Computed values

| compound | symmetry | theory | remark | maximum zone-center phonon frequency (no LO-TO splitting) [cm-1] |
|---|---|---|---|---|
| NbSiC2 | P-4m2 | PBEsol | without LO-TO splitting | 701 |